{"formula": "Ag2 Se1 Te2 Ti1", "sg": "Cmc2₁, #36", "case": "on the lattice of Ag2SnSeTe2", "xc": "DFT (PBEsol)", "remark": "without LO-TO splitting", "highest Γ-point phonon frequency [cm⁻¹]": 282}
{"formula": "Bi2 La1 Mg1 Ni2", "sg": "P3̄m1, #164", "xc": "hybrid DFT (HSE06)", "bulk modulus K [GPa]": 82}
{"formula": "Ca2 O6 Sc1 W1", "sg": "C2/m, #12", "xc": "DFT (PBEsol)", "bulk modulus K [GPa]": 169}
{"formula": "S3 Se1 Sn1 Ta1", "sg": "P3m1, #156", "xc": "HSE06+D3(BJ)", "E_form [eV atom⁻¹]": -0.7}
{"formula": "BaIrF₆ (barium hexafluoroiridate(IV))", "sg": "R3̄m, #166", "xc": "DFT (PBEsol)", "density of states within about 0.2 eV of the Fermi energy [states/eV per atom]": 0.930, "spin polarization near the Fermi level [%]": -97.99, "maximum atom-resolved spin moment [μB]": 0.550}
{"formula": "Zr2SSeTe2", "sg": "P3m1", "case": "-3% biaxial strain in the (0001) plane, other dimensions held", "xc": "hybrid DFT (HSE06)", "calculated band gap [eV]": 0.0}
{"formula": "Cd2 Pb2 S3 Se1", "sg": "R3̄m, #166", "xc": "hybrid DFT (HSE06)", "E_form [eV atom⁻¹]": -0.6}
{"formula": "As4 Ge3", "sg": "P4̄3m, #215", "xc": "DFT (r2SCAN)", "lowest ω_opt(Γ) (< 0 if imaginary) [cm⁻¹]": 77.74}